Q: What does r²SCAN give for ordered Cd$_{0.5}$Zn$_{0.5}$Al$_{2}$O$_{4}$ (F$\bar{4}$3m) (pressure: 20 GPa)?
A: The mean electron effective mass is 0.38 electron masses.

Task: estimate the LDA result for ordered Ge$_{0.5}$Si$_{0.5}$O$_{2}$ (C2).
Answer: mean electron effective mass 0.62 electron masses

Task: estimate the WC result for InGaAl2O6 (R3).
Answer: mean electron effective mass 0.28 electron masses

Q: What does GFN1-xTB (tight binding) give for ordered W$_{0.25}$Mo$_{0.75}$S$_{0.75}$Se$_{1.25}$ (P3m1) (remark: doubtful)?
A: The mean electron effective mass is 1.13 electron masses.